Calculated properties

1. InBi [F-43m]: PET-OMat-S (machine-learned potential) relative total energy (P4/nmm phase taken as zero) 12.02 meV/atom